Computed values

Q: What does HISS give for a (110) slab of CaPtAl4 in Cmcm (4.0 Å film) (remark: doubtful)?
A: The density of states within about 0.2 eV of the Fermi level is 0.383 states/eV per atom.

Task: estimate the DFT-HSE06 result for the (110) surface of TaNiAl2 in P4/mmm (4.0 Å film).
Answer: work function 4.4 eV

Task: estimate the DFT-PBEsol result for a (001)-cut slab of Pt6Ni2Al (about 8 Å thick (on the ordered crystal's own axes), with Ir for the outermost Pt).
Answer: mean distance to the nearest neighbour 2.483 Å, height between the outermost atoms 6.203 Å and distance from a replaced site to the nearest atom of the rest of the film 2.435 Å

Task: estimate the r2SCAN+D3(BJ) result for the (010) surface of SnGe3 in Imm2 (13.7 Å film, hydrogen-capped).
Answer: density of states within about 0.2 eV of the Fermi level 0.021 states/eV per atom

Task: estimate the r2SCAN+rVV10 result for the neutral V_Se defect (site 2 of 2) in Nb2WSe2Te4 in P3m1 (36-atom cell).
Answer: density of states within about 0.4 eV of the Fermi level 0.662 states/eV per atom

Q: What does PET-OMAD-S (machine-learned potential) give for Ag9Ga2Sn16 in Cm (far pair) (remark: doubtful: it relaxed to a cell whose proportions differ from the given one's by over 8%)?
A: The interaction energy of the pair (negative for attraction) is -0.037 eV.

Task: estimate the PBEsol+DMFT result for Mn3Zn2Ga2 in C2/m.
Answer: largest lasting moment of a d shell in the paramagnet 2.720 μB and largest instantaneous moment of a d shell 3.075 μB

Task: estimate the PET-OMat-S (machine-learned potential) result for the Pd_Cu defect in CoAuCuSn3 in P-3m1 (1 in 6).
Answer: substitution energy -0.9 eV

Task: estimate the HSE06+D3 result for a two-dimensional crystal of CuB2C8N8 (copper(II) tetracyanoborate) in C2/m (2 layers).
Answer: largest spin moment on one atom 0.791 μB

Task: estimate the DFT-r2SCAN result for the neutral V_Au defect in LaHfAu2Ga2 in Amm2 (24-atom cell).
Answer: mean outward shift of the defect site's first shell of neighbours -0.137 Å and largest shift of a host atom 0.141 Å

Task: estimate the MACE-MPA-0 (machine-learned potential) result for CuBiO2 in C2/m.
Answer: formation energy -1.0 eV per atom

Task: estimate the DFT-r2SCAN result for Co14AgRh in Cm.
Answer: volume 11 Å³ per atom